First-principles data

| formula | case | method | remark | result |
|---|---|---|---|---|
| the reaction Ru(C6H6)(chd)* → Ru(chd)* + C6H6* on Al-terminated RuAl(100) precovered with 1.2 chd per nm² | 1.61 nm² cell, chd: 1,3-cyclohexadiene | RPBE//rev-vdW-DF2 | DFT didn't follow the whole path; the reactant is unbound in this method, so this means little | E<sub>a</sub> from the adsorbed reactant 2.21 eV |
| reaction SiH<sub>3</sub>CH<sub>3</sub>* → CH<sub>3</sub>* + SiH<sub>3</sub>* on Si-terminated CoSi<sub>2</sub>(111) precovered with 3.6 CO per nm² | 1.12 nm² cell | rev-vdW-DF2 | this method missed its lab check on clean surfaces' barriers | E<sub>a</sub> from the adsorbed reactant 1.67 eV; E<sub>TS</sub> − E(separately adsorbed products) 2.15 eV; E<sub>TS</sub> − E(gas-phase reactant) 1.31 eV; transition-state destabilisation relative to the clean surface, both energies referenced to the gas (positive = less stable) -0.12 eV |
| reaction Cu(hfac)(cod)* → Cu(hfac)* + cod* on Al-terminated θ-CuAl2(001) precovered with 1.6 CH3CH(CH2)CH3 per nm² | 1.83 nm² cell, cod: 1,5-cyclooctadiene, hfac: hexafluoroacetylacetonate | r2SCAN+rVV10//rev-vdW-DF2 | the same calculation in rev-vdW-DF2 missed its lab check on clean surfaces' barriers; the surface itself rearranges; an adsorbed state may be short-lived; it may split as it lands; the layer has a lower arrangement that the search missed; the saddle has no imaginary mode on a rigid slab; the layer rearranges into a lower form than its reference; further bonds break past the saddle | E<sub>a</sub> from the adsorbed reactant 1.43 eV |
| Al–Cl scission step Al(N(CH<sub>3</sub>)<sub>2</sub>)3Cl* → Al(N(CH<sub>3</sub>)<sub>2</sub>)3* + Cl* on the Al-terminated D023 ZrAl<sub>3</sub>(110) slab | - | RPBE//rev-vdW-DF2 | - | E<sub>a</sub> from the adsorbed reactant 0.46 eV |
| CHCHN* → HCN* + CH* on the Ni/Si-terminated NiSi(010) surface (b < a < c) | - | r2SCAN+rVV10//rev-vdW-DF2 | the same calculation in rev-vdW-DF2 missed its lab check; the barrier may be too low, as DFT didn't follow the whole path | E<sub>a</sub> from the adsorbed reactant 1.34 eV |
| Al(dmap)Cl2* → AlCl2* + dmap* on the Al-terminated NiAl(100) surface | dmap: 1-dimethylamino-2-propoxide | rev-vdW-DF2 | this method missed its lab check; only an estimate, as no saddle converged; further bonds break past the saddle | E<sub>a</sub> from the adsorbed reactant 1.45 eV; E<sub>TS</sub> − E(gas-phase reactant) -1.18 eV |
| the reaction MoO2(acac)2* → MoO(acac)2* + O* on Mo(110) precovered with 9.1 NH per nm² | 1.75 nm² cell, acac: acetylacetonate | r2SCAN+rVV10//rev-vdW-DF2 | the same calculation in rev-vdW-DF2 missed its lab check on clean surfaces' barriers; the layer rearranges into a higher form than its reference, and a lower one may exist; the layer has a lower arrangement that the search missed; the barrier may be too high, as the path starts above the reactants' lowest state | E<sub>a</sub> from the adsorbed reactant 2.43 eV |
| the reaction MoCl4* → MoCl3* + Cl* on Si-terminated tetragonal MoSi2(112) precovered with 16.9 Si per nm² | 1.24 nm² cell | optB88-vdW//rev-vdW-DF2 | the same calculation in rev-vdW-DF2 missed its lab check on clean surfaces' barriers; the surface itself rearranges; the layer rearranges into a lower form than its reference; the layer has a lower arrangement that the search missed; counts from the reactant's rearranged layer; the barrier may be too low, as DFT didn't follow the whole path | E<sub>a</sub> from the adsorbed reactant 0.21 eV |
| reaction Ir(C2H4)2(acac)* → Ir(C2H4)2* + acac* on Ir(211) precovered with 6.6 CH3 per nm² | 1.82 nm² cell, acac: acetylacetonate | r2SCAN+rVV10//rev-vdW-DF2 | the same calculation in rev-vdW-DF2 missed its lab check on clean surfaces' barriers; the barrier may be far too high, as the path may not begin at the reactant's lowest pose; DFT didn't follow the whole path | E<sub>a</sub> from the adsorbed reactant 0.45 eV |
| the reaction Ru(cymene)(chd)* → Ru(cyclo[C(CH(CH2)(CH3))CHCHC(CH3)CHCH])(chd)* + H* on Ru(10-15) precovered with 5.9 O per nm² | 1.69 nm² cell, chd: 1,3-cyclohexadiene, cymene: p-cymene | r2SCAN+rVV10//rev-vdW-DF2 | the same calculation in rev-vdW-DF2 missed its lab check on clean surfaces' barriers; the layer rearranges into a higher form than its reference, and a lower one may exist; an adsorbate's ring lies on the surface, and has nearly left its metal; an adsorbed state may be short-lived; it may split as it lands; the search may have missed a lower arrangement of the layer | E<sub>a</sub> from the adsorbed reactant 0.57 eV |
| the reaction Rh(acac)(cod)* → Rh(acac)* + cod* on Rh(111) precovered with 10.2 H per nm² | 1.57 nm² cell, acac: acetylacetonate, cod: 1,5-cyclooctadiene | rev-vdW-DF2 | this method missed its lab check on clean surfaces' barriers; only an estimate, as no saddle converged | E<sub>a</sub> from the adsorbed reactant 1.91 eV; E<sub>TS</sub> − E(gas-phase reactant) -0.43 eV |
| cyclo[C(CH<sub>3</sub>)N(CH<sub>3</sub>)SiN(CH<sub>3</sub>)]* → SiN(C(CH<sub>3</sub>)(NCH<sub>3</sub>))(CH<sub>3</sub>)* over the (111)-oriented Ni surface | - | r2SCAN+rVV10//rev-vdW-DF2 | the same calculation in rev-vdW-DF2 missed its lab check | E<sub>a</sub> from the adsorbed reactant 0.41 eV |
| dissociation of adsorbed SiBr<sub>3</sub>I into SiBr<sub>2</sub>I* and Br* on Si-terminated Mo<sub>5</sub>Si<sub>3</sub>(110) | - | optB88-vdW//rev-vdW-DF2 | the same calculation in rev-vdW-DF2 missed its lab check; DFT didn't follow the whole path | E<sub>a</sub> from the adsorbed reactant 0.08 eV; E<sub>TS</sub> − E(gas-phase reactant) -0.77 eV |
| Hf(CH<sub>3</sub>O)(CH<sub>3</sub>)* dissociation into Hf(CH<sub>3</sub>)* + CH<sub>3</sub>O* on the silicon-terminated (210) surface of HfSi (b < c < a setting) | - | optB88-vdW//rev-vdW-DF2 | the same calculation in rev-vdW-DF2 missed its lab check | E<sub>a</sub> from the adsorbed reactant 1.51 eV |
| Cl loss from adsorbed AlCl3 to give AlCl2* and Cl* on the Al/Ir termination of IrAl(110) after preadsorption of 2.9 PF3/nm² | supercell area of 1.02 nm² | RPBE//rev-vdW-DF2 | - | E<sub>a</sub> from the adsorbed reactant 0.31 eV; E<sub>TS</sub> − E(gas-phase reactant) -0.23 eV |
| surface reaction Al(CH<sub>3</sub>CH(CH<sub>2</sub>)CH<sub>3</sub>)3Cl(ads) → Al(CH<sub>3</sub>CH(CH<sub>2</sub>)CH<sub>3</sub>)2Cl(ads) + CH<sub>3</sub>CH(CH<sub>2</sub>)CH<sub>3</sub>(ads) on aluminum-terminated Ni<sub>2</sub>Al<sub>3</sub>(10-11) | - | optB88-vdW//rev-vdW-DF2 | the same calculation in rev-vdW-DF2 missed its lab check; an earlier saddle may be higher | E<sub>a</sub> from the adsorbed reactant 0.47 eV |
| reaction CH2C(CH2)NC* → CH2CCH2* + CN* on Ni-terminated δ-Ni2Si(100) (axes b < a < c) precovered with 7.6 Si per nm² | 1.05 nm² cell | optB88-vdW//rev-vdW-DF2 | the same calculation in rev-vdW-DF2 missed its lab check on clean surfaces' barriers; the barrier may be too high, as the path starts above the reactants' lowest state | E<sub>a</sub> from the adsorbed reactant 1.32 eV; E<sub>TS</sub> − E(separately adsorbed products) 1.10 eV; transition-state destabilisation relative to the clean surface, both energies referenced to the gas (positive = less stable) 0.20 eV |
| dissociation of MoBr<sub>4</sub>* into MoBr<sub>3</sub>* and Br* on the Si-terminated Mo<sub>3</sub>Si(110) surface precovered with 8.9 Si atoms/nm² | 1.35 nm² cell | optB88-vdW//rev-vdW-DF2 | the same calculation in rev-vdW-DF2 missed its lab check on clean surfaces' barriers; an adsorbed state may be short-lived; the saddle has no imaginary mode on a rigid slab | E<sub>a</sub> from the adsorbed reactant 0.00 eV |
| decomposition of surface-bound SiH<sub>3</sub>CH<sub>3</sub> to surface-bound SiH<sub>2</sub>CH<sub>3</sub> and H on Si-terminated MnP-type RhSi(011) (b < a < c) bearing a F precoverage of 10.1 per nm² | 1.58 nm² cell | optB88-vdW//rev-vdW-DF2 | the same calculation in rev-vdW-DF2 missed its lab check on clean surfaces' barriers; the surface itself rearranges; the layer rearranges into a lower form than its reference; the layer has a lower arrangement that the search missed; counts from the reactant's rearranged layer; may include a further rebuilding of the surface; the barrier may be too low, as DFT didn't follow the whole path | E<sub>a</sub> from the adsorbed reactant 0.18 eV |
| reaction Al(N(CH3)2)* → Al* + N(CH3)2* on Al/Rh-terminated RhAl(110) precovered with 4.0 Cl per nm² | 1.01 nm² cell | r2SCAN+rVV10//rev-vdW-DF2 | the same calculation in rev-vdW-DF2 missed its lab check on clean surfaces' barriers; the barrier may be too high, as the path starts above the reactants' lowest state; the layer rearranges into a higher form than its reference, and a lower one may exist | E<sub>a</sub> from the adsorbed reactant 1.93 eV; transition-state destabilisation relative to the clean surface, both energies referenced to the gas (positive = less stable) 0.83 eV |
| the reaction Hf(N(CH3)2)(NH2)* → Hf(NH2)* + N(CH3)2* on Hf/N-terminated HfN(100) | - | rev-vdW-DF2 | this method missed its lab check | E<sub>a</sub> from the adsorbed reactant 1.74 eV |
| the reaction CH3CCH* → CH2CCH* + H* on Si/Ti-terminated C54-TiSi2(131) (axes a < b < c) | - | optB88-vdW//rev-vdW-DF2 | the same calculation in rev-vdW-DF2 missed its lab check | E<sub>a</sub> from the adsorbed reactant 0.83 eV; E<sub>TS</sub> − E(gas-phase reactant) -1.92 eV |
| the reaction CHCHCHC* → CCHCHC* + H* on Pt(111) | - | optB88-vdW//rev-vdW-DF2 | the same calculation in rev-vdW-DF2 missed its lab check | E<sub>a</sub> from the adsorbed reactant 0.71 eV |
| cyclo[C(CH<sub>3</sub>)(SiH<sub>2</sub>)CHCHCHCH](ads) → cyclo[C(CH<sub>3</sub>)(SiH)CHCHCHCH](ads) + H(ads) on Si-terminated ZrSi<sub>2</sub>(021), axes ordered c < a < b | - | optB88-vdW//rev-vdW-DF2 | the same calculation in rev-vdW-DF2 missed its lab check; the barrier may be too low, as DFT didn't follow the whole path | E<sub>a</sub> from the adsorbed reactant 0.54 eV |
| the reaction SiI2OCH(CH3)2* → CH3CH(CH3)O* + SiI2* on Si/Ti-terminated Ti5Si3(0001) | - | RPBE//rev-vdW-DF2 | the program warned about an electronic state; the saddle has no imaginary mode on a rigid slab | E<sub>a</sub> from the adsorbed reactant 0.91 eV |